Simulation summary

Zn2IrSc (I4/mmm, no. 139) was studied in optB88-vdW (remark: doubtful: it includes the strain energy of another functional's geometry), where its E_form equals -0.56 eV atom⁻¹.
Within AM05, CaCdSe2 (R-3m) is found to have a calculated energy gap of 1.69 eV.
Within HSE06, AgZr2Si (P4/mmm, no. 123) is found to have a min. optical phonon freq. at Γ (imag. as negative) of 91.12 cm-1.
Within HSE06, NiPdO2 (R-3m, no. 166) (+1% biaxial (0001) strain at constant perpendicular cell length) is found to have a near-Fermi-level density of states (DOS, window half-width ≈ 0.2 eV) of 0.462 states/eV per atom, an average Fermi velocity of 3.797 10⁵ m/s, an elastic strain energy of 2.645 meV/atom and a ⟨σ_∥⟩ (tension positive) of 3.915 GPa.
Within MS1, ZrCrCN (R3m, no. 160) (remark: not the ground state) is found to have a net magnetic moment μ of 0.69 μ_B/atom.
Within PBEsol, ordered Cd0.25Zn0.75Te (R3m, no. 160) ([11-20] axis strained by +4.5%, remaining dimensions unchanged) is found to have a calculated energy gap of 0.67 eV.
Within LDA, Au2MgSiSSe3 (Cm, no. 8) is found to have a mean atomic volume of 22.2 Å3/atom.
Within GW (G0W0 from r2SCAN), ordered Ge0.5Si2.5N4 (F-43m, no. 216) (pressure: 2 GPa) is found to have a calculated energy gap of 5.15 eV.